According to r²SCAN, monoclinic BaTi2GaO6 in Cm has a largest local spin magnetic moment μ_spin of 0.726 Bohr magnetons.
According to HSE06+D3(BJ), C32H34N2O2S2 in P-1 (remark: doubtful: the cell isn't fully relaxed) has a wavenumber of the lowest-lying optical phonon at the Brillouin zone centre (negative if imaginary) of 30.62 cm⁻¹.